We ran rev-vdW-DF2 on the reaction CH3C(CH3)O* + O* → CH3C(CH2)O* + OH* on Ru(0001) (remark: this method missed its lab check; the barrier may be too low, as DFT didn't follow the whole path) and found that its E_act vs. separately adsorbed reactants is 0.97 eV. We ran ωB97M-V//ωB97X-D3(BJ) on the product complex of the gas-phase ligand exchange NbI5 + AlH3 → NbHI4 + AlH2I (singlet) (remark: not checked against measurements) and found that its H_rel (298 K, separated reactants as zero) is -194.8 kJ mol⁻¹. When AlCl3 on fluorinated wurtzite ZnO(0001) (5.6 bridging F/nm²) (molecular adsorption, coverage 0.92 nm⁻²) is calculated with ωB97M-V//r2SCAN+rVV10 (remark: not checked against measurements; partly dissociated, with a bond stretched by over 18%; the slab has an unscreened polarization field; counts from the monomer, though the vapour can be largely dimers; at best metastable, as a reacted form is lower in r2SCAN+rVV10; a bond of the surface opens), the binding energy to the surface (negative if bound) is -3.62 eV. We ran RPBE//rev-vdW-DF2 on the dissociation of adsorbed H2O into adsorbed OH and H on Al/Ni-terminated NiAl(110) with 10.7 preadsorbed O atoms per nm² (surface cell area 0.94 nm²) (remark: the barrier may be too high, as the path starts above the reactants' lowest state; the surface itself rearranges) and found that its change in transition-state energy from the clean surface, with both energies relative to the gas is -0.03 eV. We ran PBE0-D3(BJ)//ωB97X-D3(BJ) on the gas-phase dissociation AlCl(NEtMe) → Al(NEtMe) + Cl (remark: not checked against measurements) and found that its dissociation energy at 0 K is 3.43 eV. When the gas-phase reaction Si(NMe2)3(NiPr2) → Si(NMe2)3 + NiPr2 is calculated with PBE0-D3(BJ), the Si-L bond length in the reactant (L = leaving ligand, bound through N) is 1.732 Å, the summed Wiberg-Mayer bond order to the departing ligand is 0.84, the relaxed force constant of the breaking bond is 391 N/m, the Bader fragment charge of the leaving ligand before dissociation is -0.78 e and the vertical bond dissociation energy, electronic energy only is 421 kJ mol⁻¹. We ran r2SCAN+rVV10 on SiHMe3 adsorbed on bare InP(110) (molecular adsorption, coverage 0.68 nm⁻²) (remark: this method missed its lab check) and found that its binding energy to the surface (negative if bound) is -0.69 eV. When one impact of a neutral 15 eV Ar atom on uncovered W(110) substrate (incident at 90° to the surface plane, undeflected path 0.87 and 0.84 Å from W atoms at the top and 2.1 Å below it, respectively, target temperature 0 K, depth increasing inward from the highest host atom) is calculated with r2SCAN molecular dynamics (remark: one trajectory, not a mean), the projectile KE after 47.9 fs is 5.86 eV, the projectile KE after 59.5 fs is 7.45 eV, the projectile KE after 80 fs is 9.01 eV, the projectile KE after 89.8 fs is 9.24 eV, the projectile KE after 99.5 fs is 9.33 eV and the projectile KE after 118.8 fs is 9.34 eV. When wurtzite GaN with 16.7% Y on the cation sublattice ((0001) film, -1% biaxial strain, Ga40Y8N48 SQS cell, homogeneous polarization switching via the h-BN-like structure) is calculated with r2SCAN+rVV10 (remark: not checked against measurements), the ferroelectric switching energy barrier is 491.4 meV per formula unit and the E_reversed − E_initial (dopants fixed in place) is 3.9 meV per formula unit. When palladium substituting for gallium in GaN (spin-polarized, total moment 3 μB at charge state 0 and 2 μB at charge state -1) is calculated with r2SCAN meta-GGA (remark: such barriers missed their lab check, and real ones can be far lower), the Marcus barrier for electron capture in charge state 0 is 0.04 eV, the classical barrier for hole capture at charge state -1 (configuration-coordinate diagram) is 1.00 eV and the Marcus-theory energy barrier to hole capture, initial charge -1 is 0.86 eV. When a stack of 5 WSe2 monolayers arranged as AbA CaC AcA CbC BcB (stacking listed bottom to top, anions in uppercase) is calculated with optB86b-vdW (remark: not checked against measurements), the valence band edge Ev relative to the vacuum above the top surface is -5.081 eV and the CBM energy referenced to the top-surface vacuum level is -4.016 eV. When a stack of α-In2Se3 (fourfold side down), α-In2Se3 (fourfold side down) and α-In2Se3 (fourfold side up) (bottom to top) in AbBcA CaAbC BaCcB stacking (stacking listed bottom to top, anions in uppercase) is calculated with DFT-LDA (remark: not checked against measurements; rough, as the gap is nearly or fully closed; the LDA lacks long-range dispersion), the interlayer binding energy per interface is 11.30 meV/Å². When an ordered monolayer of the carboxylic acid C3H6O2 (R-COOH → RCOO* + ½ H2, R = ethyl) on Co(0001) (clean surface) (Γ = 3.81 molecules nm⁻², 1/cell) is calculated with BEEF-vdW on rev-vdW-DF2 geometries (remark: not checked against measurements), the reaction energy per molecule relative to the uncoated surface and gas-phase molecules (negative = favorable) is -0.80 eV and the work function of the bare surface is 5.13 eV. When the reaction GeH4(g) → GeH3* + H* (dissociative adsorption; GeH3 goes to the Ge atom and H to the Sn atom) at the two atoms of one dimer (bare Ge and bare Sn) on otherwise H-terminated Ge(001)-(2×1) (2.56 nm² surface cell) is calculated with transition-state theory on HSE06-D3(BJ)//r2SCAN+rVV10 (remark: r2SCAN+rVV10 missed its lab check on barriers), the log10 of the rate in s⁻¹ per unoccupied site for gas-phase reactant at 1 Torr crossing the barrier at 300 °C is -2.4, the log10 of the rate in s⁻¹ per unoccupied site for gas-phase reactant at 1 Torr crossing the barrier at 400 °C is -1.6, the log10 of the rate in s⁻¹ per unoccupied site for gas-phase reactant at 1 Torr crossing the barrier at 500 °C is -1.0, the log10 of the rate coefficient in s⁻¹ for crossing the barrier out of the adsorbed state at 300 °C is 3.3, the log10 of the rate coefficient in s⁻¹ for crossing the barrier out of the adsorbed state at 400 °C is 4.7 and the log10 of the rate coefficient in s⁻¹ for crossing the barrier out of the adsorbed state at 500 °C is 5.7. When an In atom (bonded to 5 O; to 6 O without the defect; 2.43 Å from the defect) at an O vacancy (charge +2; the missing O was bonded to 1 In and 2 Ga; nearest metals Ga at 1.9 Å, Ga at 2.0 Å, In at 2.4 Å, Ga at 3.3 Å and Ga at 3.5 Å) in amorphous InGaZnO4 with a low mass density of 4.75 g cm⁻³ is calculated with HSE06 on r2SCAN geometries (remark: such values missed their lab check, which had only other elements; a learned potential made the glass), the ¹¹⁵In quadrupolar coupling constant C_Q is -74 MHz. When the reaction SiHCl3(g) → SiHCl2* + Cl* (dissociative adsorption) at the two atoms of one dimer (bare Si and bare Si) on otherwise H-covered Si(001)-2×1, with one Ga atom just under the site (2.36 nm² cell) is calculated with transition-state theory on r2SCAN+rVV10 (remark: this method missed its lab check on barriers), the log10 of the rate in s⁻¹ per unoccupied site for gas-phase reactant at 1 Torr crossing the barrier at 400 °C is 0.0, the log10 of the rate in s⁻¹ per unoccupied site for gas-phase reactant at 1 Torr crossing the barrier at 600 °C is 0.4, the log10 of the rate in s⁻¹ per unoccupied site for gas-phase reactant at 1 Torr crossing the barrier at 800 °C is 0.7, the log10 of the rate in s⁻¹ per unoccupied site for gas-phase reactant at 1 Torr crossing the barrier at 1000 °C is 0.9, the log10 of the rate coefficient in s⁻¹ for crossing the barrier out of the adsorbed state at 400 °C is 8.6 and the log10 of the rate coefficient in s⁻¹ for crossing the barrier out of the adsorbed state at 600 °C is 9.4. We ran r2SCAN ΔSCF on tin substituting for silicon paired with arsenic substituting for silicon in low quartz (SiO2) (charge +1, atom: Sn with 4 O at 1.89 to 2.00 Å, part of the defect) (remark: such values missed their lab check, which had only other elements) and found that its Sn 3d binding energy minus that of tin substituting for silicon in charge state 0 is 1.15 eV, its initial-state contribution to the Sn 3d core-level shift relative to substitutional Sn on the Si site in charge state 0 is 1.22 eV and its final-state screening term in ΔEB(Sn 3d) relative to Sn_Si(q = 0) is -0.07 eV. We ran r2SCAN+rVV10 on wurtzite GaN co-doped with Mg (16.7% of cation sites) and Hf (16.7% of cation sites) (stress-free, one Ga32Mg8Hf8N48 SQS, homogeneous ferroelectric reversal along the path through the layered-hexagonal nonpolar reference) (remark: not checked against measurements) and found that its ferroelectric switching energy barrier is 230.3 meV per formula unit, its E_reversed − E_initial (dopants fixed in place) is -1.3 meV per formula unit and its half of the polarisation reversal 2P_s along the c-axis is 120.7 μC cm⁻². We ran harmonic transition-state theory on rev-vdW-DF2 on the reaction CH3C(CH2)NCHC* → CH2C(CH2)NCHC* + H* on Ni-terminated δ-Ni2Si(100) (axes b < a < c) (remark: this method missed its lab check on barriers; the surface itself rearranges) and found that its lg(k_fwd/s⁻¹) at 200 °C is 4.8, its lg(k_fwd/s⁻¹) at 300 °C is 6.2, its lg(k_fwd/s⁻¹) at 400 °C is 7.2 and its lg(k_rev/s⁻¹) at 300 °C, site-normalised, unit coverages is 8.2. When gaseous AlMe2(AsH3) (name: (arsine)dimethylaluminium) is calculated with binary-encounter-Bethe (BEB) theory on Hartree-Fock orbitals with an ωB97M-V threshold (remark: not checked against measurements), the total electron-impact ionization cross section at the peak is 15.2 Å² and the energy of the electron-impact ionisation cross-section maximum is 60 eV. When monoclinic Hf0.5Zr0.5O2 (P21/c) alloyed with Ti at 3.12% of the metal sites (σ = 0, single SQS configuration, Zr16Hf15TiO64) is calculated with r2SCAN meta-GGA (remark: not checked against measurements), the energy difference from the polar Pca2_1 phase, E − E(Pca2_1) is -56.7 meV per formula unit. We ran ωB97M-V//ωB97X-D3(BJ) on the gas-phase dissociation SiF3(OEt)⁻ → SiF3⁻ + OEt (remark: not checked against measurements; a structure keeps a stray imaginary mode; the ion is at best metastable; a dipole-bound anion wouldn't show in this basis) and found that its dissociation energy (T = 0 K) is 2.07 eV. When the reaction Hf* + 2 AlCl3(g) → [2 Al in Hf's place, with 2 Cl adsorbed]* + HfCl4(g) at a top Hf atom (originally bonded to 5 O) on clean amorphous HfO2 surface (1.19 nm² surface cell) is calculated with HSE06-D3(BJ)//r2SCAN+rVV10 (remark: not checked against measurements; one patch of a glass that a learned potential made; the new atom lies far from the old one's site), the ΔE_rxn of the conversion is -4.02 eV. When H in place of one Si atom in the top plane of the Si-terminated NiSi2(111) surface (H sits at the side of the vacancy, whose formation is included) is calculated with rev-vdW-DF2 (remark: metastable, as the impurity lies lower away from the site), the perpendicular height of hydrogen measured from the outermost atoms of the clean surface is -0.29 Å, the displacement Δr of H from its nominal lattice site is 1.06 Å, the H–Ni NN distance is 1.62 Å, the H–Si NN distance is 1.73 Å, the Bader net atomic charge Q(H) is -0.35 e and the Δr_max (host atoms) is 0.11 Å. We ran HISS on an unsaturated bond on a Ge atom bonded to three other Ge atoms, close to the interface of GeO2 on Ge(001) (1.5 Å into the Ge from interface 2, total charge +1, reaction: Ge-H + H on an anion → bare Ge + H2) (remark: one path at one site in one model; not checked against measurements) and found that its ETS − [E(DB⁰) + E(H2, gas) + E(h⁺ at Ge VBM)] is 0.68 eV. When the reaction Hf(NMe2)4 → C8H23HfN4* + H* (by C-H scission; Hf(NMe2)4 = tetrakis(dimethylamido)hafnium) at a full inhibitor layer of pyridine (bound by pyridine → C5H4N* + ½ H2; 4.6 per nm²), less one molecule per cell, on bare (110) face of molybdenum (1.54 nm² supercell) is calculated with r2SCAN+rVV10, the partial charge of the reacting Mo atom at the transition state from Bader analysis is 0.35 e, the partial charge of the reacting C atom at the transition state from Bader analysis is 0.58 e and the partial charge of the reacting H atom at the transition state from Bader analysis is -0.28 e. When a vacancy on the carbon sublattice paired with germanium substituting for silicon in 4H-SiC (4H polytype, charge -1, spin 1/2, on the hexagonal site of C and the hexagonal site of Si, about C1 symmetry, nucleus: C with 4 Si at 1.87 to 1.89 Å, 4.81 Å from the atom with the most spin) is calculated with HSE06 hybrid DFT, the ¹³C hyperfine tensor eigenvalue with the smallest absolute value is 18.2 MHz, the ¹³C hyperfine tensor eigenvalue with the second-largest absolute value is 18.4 MHz, the largest-magnitude principal component of the carbon-13 HFC tensor is 27.7 MHz and the core-polarization contribution to the ¹³C isotropic hyperfine coupling constant is -2.97 MHz. We ran HSE06 hybrid DFT on monoclinic (P21/c) ZrO2 with Y on 12.5% of the cation sites and compensating vacancies on 3.12% of the O sites, with the dopants clustered on neighbouring sites (Zr28Y4O62 periodic cell, no epitaxial constraint, relaxed lattice) and found that its mean static dielectric constant at fixed strain is 18.7, its ε∞ (mean) is 4.35, its lowest eigenvalue of the clamped static dielectric tensor is 16.4, its intermediate principal value of the clamped static dielectric tensor is 18.9 and its maximum principal value of the clamped static dielectric tensor (constant strain) is 20.8. When the type A step (close-packed edge, {100}-type riser) between (111) terraces of cubic Cu [Fm-3m] (average over 9-fold coordinated Cu atoms (neighbors within 3.03 Å) on the stepped (223) surface with 10.2 Å wide terraces and unreconstructed single-layer steps) is calculated with DFT (PBEsol), the atomic shift from the bulk-truncated position perpendicular to the vicinal plane (positive toward the vacuum) is -0.05 Å, the average change from bulk in the lengths of bonds to neighboring atoms is -0.7 % and the centre of gravity of the occupied d states referenced to the Fermi energy is -2.60 eV. We ran PBE0-D3(BJ)/SMD//B3LYP-D4 on rupture of the silicon–carbon bond of the low-k organosilicate model compound Si(OH)F2-CH3 by the OH⁻ anion in an aqueous medium (associative pathway, 3 additional explicit waters, etchant concentration 1 mol/L) (remark: this method missed its lab check) and found that its ΔG(separated reactants → reactant complex) at 25 °C is -21.0 kJ mol⁻¹, its Gibbs energy change at 25 °C on going from the separated reactants to transition state 1 (Si-O formation accompanied by 2 H transfers) is 39.2 kJ mol⁻¹, its G_rel of the intermediate (adduct, 25 °C, separated reactants as reference) is -20.5 kJ mol⁻¹, its Gibbs free energy of TS2 (Si–C bond cleavage with 2 H transfers) relative to the separated reactants at 25 °C is 122.1 kJ mol⁻¹ and its relative Gibbs energy of the post-reaction complex (25 °C, separated reactants as zero) is -118.7 kJ mol⁻¹. When a Ga atom (bonded to 4 O at 1.78 to 1.88 Å; 2.3 Å into the amorphous InGaZnO4 from the interface) in a stack of amorphous SiO2 on an amorphous InGaZnO4 substrate (structural model 2) is calculated with HSE06 hybrid DFT (remark: one small model of the interface), the ground-state intrinsic atomic orbital charge q_IAO of Ga is 1.08 e. We ran r2SCAN-D4//ωB97X-D3(BJ) on the gas-phase dissociative ionization e⁻ + RhCp(CO)(NMe3) → RhCp(NMe3) + CO⁺ + 2 e⁻ (remark: not checked against measurements) and found that its 0 K thermochemical threshold energy is 16.37 eV.